Calculated properties

According to PBE, orthorhombic Pd3K2Te4 (#70) has a ρ of 5.347 g/cm³, an average nearest-neighbour interatomic distance of 2.900 Å, a lattice constant a of 6.867 Å, a lattice constant b of 11.77 Å, a c lattice constant of 27.91 Å and a K–neighbour distance averaged over the 15 closest atoms of 3.913 Å.
At the PBEsol level, a tetragonal RhLaGe3(100) slab (#107) (4.4 Å film) shows a surface energy σ of 1.17 J/m^2.
At the LDA level, the neutral point defect v_{V} in orthorhombic vanadium(V) oxide (#59) (28-atom cell) (remark: doubtful: the moment doesn't fit the electron count, so bands are partly filled on this k-mesh) shows a total spin moment per cell of 0.648 μ_B and a largest local magnetic moment (spin contribution) of 0.374 μ_B.
According to PBE, an orthorhombic NiFe5(010) slab (#65) (12.1 Å film) has an average nearest-neighbour interatomic distance of 2.445 Å, a slab thickness between the outermost nuclei of 9.993 Å and a shortest nearest-neighbor distance of 2.420 Å.